DFT results

Crystal; Space group; System; Theory; Remark; Result
InP; -; Mn migration by the interstitial mechanism, zinc-blende, charge +2, unpaired electrons: 5; r2SCAN; -; activation energy for 3D migration 1.00 eV
LaAlO3; R-3c; Sn migration by the interstitial mechanism, rhombohedral, charge +4; r2SCAN; In r2SCAN a form with the displaced host atom further from the guest, or the host further rearranged, lies up to 0.5 eV below the lowest compact form; migration barrier for 3D diffusion 2.80 eV
tin dioxide; -; Moᵢ diffusion, rutile, +3 charge state, unpaired electrons: 3; r2SCAN; "At the lowest form or the saddle a carrier is only weakly bound, and spreads over much of the supercell; If the spin changes on the way, to 1 unpaired electrons, the barrier in r2SCAN could be as low as 1.38 eV; If the spin changes on the way, to 1 unpaired electrons, the barrier in HSE06 could be as low as 1.51 eV; this method missed its lab check"; migration energy along the [1 0 0] direction 1.60 eV
BeO; P63mc; Au migration by the interstitial mechanism, wurtzite, charge +1; HSE06; -; migration barrier within the (0 0 1) plane 1.08 eV
cubic copper(I) oxide; Pn3̄m; Tiᵢ diffusion, cuprite, +2 charge state; HSE06; "At the lowest form or the saddle a carrier is only weakly bound, and spreads over much of the supercell; The lowest form's or the saddle's largest moves, in the smaller cell and then in HSE06, add up to over 0.8 Å, so HSE06's value is less sure; At the highest saddle the closed shell isn't the lowest electronic state"; migration barrier for 3D diffusion 1.13 eV
rhombohedral lithium tantalate; R3c; oxygen-vacancy-assisted migration of oxygen-site fluorine, rhombohedral, +1 charge state; HSE06; -; "migration barrier at least along [1 2 1̄] 2.11 eV; highest transition-state energy among solute hops 2.11 eV"
gallium(III) oxide; -; Znᵢ diffusion, β-phase, +2 charge state; HSE06; this method missed its lab check; migration energy along the [0 1 0] direction 0.66 eV
hexagonal zinc oxide; P6₃mc; Gaᵢ diffusion, wurtzite, +3 charge state; r2SCAN; In r2SCAN a form with the displaced host atom further from the guest, or the host further rearranged, lies up to 0.3 eV below the lowest compact form; "migration barrier within the (0 0 1) plane 1.34 eV; upper bound to the energy barrier for migration in three dimensions 1.56 eV"